Ge3Si in P21/m / DFT (r2SCAN) / formation energy: 0.02 eV per atom